DFT results

rhombohedral lanthanum aluminum oxide [R3̄c, #167], complex of Hf at the Al position and a La vacancy defect (HfAl–VLa), most stable geometry for each charge state by r²SCAN (remark: rough, as the host's stress is far from linear; not checked against measurements) → lowest principal value of the elastic dipole tensor for q = -2, E_F = E_VBM (positive = expansive) 11.9 eV, middle eigenvalue of the elastic dipole tensor, charge state -2, E_F at the valence band maximum (positive for lattice expansion) 18.3 eV, P_1 in the -2 charge state for E_F = E_v (elastic dipole principal values ordered P_1 ≥ P_2 ≥ P_3, positive for dilatation of the crystal) 20.1 eV
Ti₁ on 1.5% biaxially strained (tensile) graphene by GGA-PBEsol (remark: the same calculation in r2SCAN+rVV10 missed its lab check on barriers; a closer site of lower spin may have been missed) → E_a for hopping along the fast-diffusion direction 0.707 eV
amorphous La2Si2O7, reaction La-O + H2 → La-H + H-O of one molecule with one La-O bond, at one 2.36 Å bond picked for a low transition state and for a low product, with the attacked La bonded to 7 O, and the leaving O to 3 La at angles of 109° and 110° to the bond, in the product by r²SCAN+rVV10 (remark: a learned potential made the glass; other bonds change too; the attacked bond doesn't fully break) → q_Bader(attacked La) 2.19 e, leaving O Bader charge -1.35 e, QTAIM charge of the molecule's attacking H atom -0.65 e, Bader charge q(H) of the transferred atom 0.60 e
clean Pt(111), ordered monolayer of the carboxylic acid C12H22O2 (R-COOH → RCOO* + ½ H2, R = undec-10-enyl) by rev-vdW-DF2 (remark: not checked against measurements; a small difference, which magnifies errors) → differential reaction energy per molecule from 3.75 to 4.28 molecules/nm² (negative = favorable) -1.4 eV, differential reaction energy per molecule from 4.28 to 5.00 molecules/nm² (negative = favorable) -0.9 eV